r2SCAN meta-GGA predicts that orthorhombic BeS2Zn (space group Pna21) (remark: signs depend on the cell's orientation) has a r33 Pockels coefficient of 0.87 pm/V, a r23 Pockels coefficient of -0.50 pm/V, a r42 Pockels coefficient of -0.44 pm/V, a r51 Pockels coefficient of -0.39 pm/V and a r13 Pockels coefficient of -0.29 pm/V. r2SCAN meta-GGA gives Y3Co3Si7 (space group Amm2) a room-temperature resistivity of 76.0 μΩ-cm. HSE06 hybrid DFT predicts that orthorhombic Ba3Co4O12Sr (space group Pmm2) has a clamped-ion dielectric permittivity ε(∞) of 5.18, an index of refraction of 2.28, an optical birefringence of 0.707, a reflectance R (hν < Eg) of 0.152 and an electronic contribution to the polarizability of 36.0 Å³ per formula unit. r2SCAN meta-GGA gives Ru2O3F3 (space group R-3) (remark: may be too low, without LO-TO splitting) a highest lattice vibrational frequency of 793 cm⁻¹. r2SCAN+rVV10 gives monoclinic MnNiS4 (space group C2/m) (at a temperature of 300 K) a κ-weighted median phonon group velocity for transport along the least conductive direction of 0.89 km/s and a median phonon scattering time for heat-carrying modes in the direction of poorest heat conduction of 37 ps. HSE06 hybrid DFT gives n-type conduction in hexagonal B2Ir3Tb (space group P6/mmm) a S (600 K, doping 1e+18 cm⁻³) of -10 μV K⁻¹, a S (600 K, doping 1e+19 cm⁻³) of -10 μV K⁻¹, a S (600 K, doping 1e+20 cm⁻³) of -10 μV K⁻¹ and a S (600 K, doping 1e+21 cm⁻³) of -10 μV K⁻¹. r2SCAN meta-GGA gives monoclinic La3O24Y13 (space group C2) (at a temperature of 300 K) a frequency below which phonons contribute 50% of κL in 100 nm grains of 67 cm⁻¹ and a frequency below which phonons contribute 90% of κL in 100 nm grains of 161 cm⁻¹. r2SCAN+U predicts that FeVF6 (space group R-3) (at 600 K) has a median mean free path (MFP) of heat-conducting phonons of 6.1 nm, a median heat-carrier speed of 3.2 km/s and a median relaxation time of heat-carrying phonons of 2.0 ps. r2SCAN+rVV10 and r2SCAN gives orthorhombic CdSTe4Zn4 (space group Imm2) a 44 component of the elastic stiffness tensor in Voigt notation of 32.6 GPa, a 55 component of the elastic stiffness tensor in Voigt notation of 31.4 GPa and a 66 component of the elastic stiffness tensor in Voigt notation of 14.6 GPa. HSE06 with spin–orbit coupling predicts that n-type conduction in monoclinic BiCdISe2 (space group C2/m) has a S (300 K, doping 1e+18 cm⁻³) of -500 μV K⁻¹, a S (300 K, doping 1e+19 cm⁻³) of -308 μV K⁻¹, a S (300 K, doping 1e+20 cm⁻³) of -146 μV K⁻¹ and a S (300 K, doping 1e+21 cm⁻³) of -11 μV K⁻¹. r2SCAN+rVV10 predicts that monoclinic AgLaMgTe3 (space group P21/m) (at a temperature of 300 K) has a κ_lat of 0.91 W m⁻¹ K⁻¹, a κL (isotopically pure) of 0.91 W m⁻¹ K⁻¹, a lattice thermal conductivity at a crystallite size of 100 nm of 0.72 W m⁻¹ K⁻¹, a phonon thermal diffusivity Dph of 0.64 mm²/s, a heat capacity at constant volume (Cv) of 1.41 MJ/(m³ K) and a mode-heat-capacity-weighted average anharmonic linewidth as a percentage of frequency of 4.6. r2SCAN meta-GGA predicts that trigonal Bi2In4S9 (space group P-3c1) has a one-dimensional r.m.s. amplitude of vibration of bismuth atoms at 0 K of 0.037 Å, a one-dimensional r.m.s. amplitude of vibration of indium atoms at 0 K of 0.042 Å and a one-dimensional r.m.s. amplitude of vibration of sulfur atoms at 0 K of 0.054 Å. r2SCAN meta-GGA predicts that monoclinic Ag2F8Mg3 (space group C2/m) has a phonon free energy Fph(50 K) of 50 meV per atom, a phonon free energy Fph(100 K) of 47 meV per atom, a phonon free energy Fph(200 K) of 34 meV per atom, a phonon free energy Fph(298 K) of 13 meV per atom, a phonon free energy Fph(600 K) of -93 meV per atom and a phonon free energy Fph(1000 K) of -292 meV per atom. r2SCAN+U predicts that MgNiGeO4 (space group Imma) has a one-dimensional r.m.s. amplitude of vibration of magnesium atoms at 0 K of 0.047 Å, a one-dimensional r.m.s. amplitude of vibration of nickel atoms at 0 K of 0.037 Å, a one-dimensional r.m.s. amplitude of vibration of germanium atoms at 0 K of 0.033 Å and a one-dimensional r.m.s. amplitude of vibration of oxygen atoms at 0 K of 0.051 Å. r2SCAN+U and HSE06 predicts that monoclinic O6V2Zr (space group Cm) has a maximum longitudinal piezoelectric stress coefficient of 2.21 C/m2, a longitudinal d_max of 18.0 pC/N, a largest shear piezoelectric strain coefficient of 23.5 pC/N, a magnitude of dh of 8.3 pC/N, a largest longitudinal piezoelectric voltage constant of 40.1 mV m/N and a largest electromechanical coupling k_t² of 5.5 %. r2SCAN meta-GGA predicts that rhombohedral LaNb3O12Sr3 (space group R3) has a highest lattice vibrational frequency of 842 cm⁻¹, a maximum longitudinal phonon frequency at the Gamma point of 842 cm⁻¹, a ⟨ωph⟩ of 323 cm⁻¹, a first-moment Debye temperature of 620 K, a width of the widest forbidden frequency range between phonon bands of 23 cm⁻¹ and a zero-point vibrational energy (ZPVE) of 60.1 meV per atom.